crystal; symmetry; case; method; result
cubic Rb3Bi; Fm-3m; -; r²SCAN+rVV10; enthalpy of formation -0.48 eV atom⁻¹
Ac2NiTcO6; P21/c; -; r²SCAN+U; enthalpy of formation -2.75 eV atom⁻¹
TlFeO2; R3; -; DFT (r2SCAN); "theoretical density 6.73 g/cm3; E_coh 4.39 eV atom⁻¹"
Bi3CsHg4; P4/mmm, No. 123; -; DFT-PBE; "theoretical density 9.23 g/cm3; formation energy with respect to competing phases 51 meV/atom; E_coh 1.22 eV atom⁻¹; N(EF) 0.50 per eV per atom"
radium azide; C2/c, No. 15; compare: mixture; PBEsol against the same mixture; energy above the competing phase assemblage at the GGA-PBEsol level 23 meV/atom
BBeLa; P63/mmc, No. 194; (11-22) facet; DFT (r2SCAN); surface energy 0.61 J m-2
BeCuInS3; Cc, No. 9; -; hybrid DFT (HSE06); computed E_gap 2.21 eV
Na6MnS4; P63mc; -; DFT (r2SCAN); "theoretical density 2.22 g/cm3; formation energy with respect to competing phases -2 meV/atom; E_coh 3.23 eV atom⁻¹"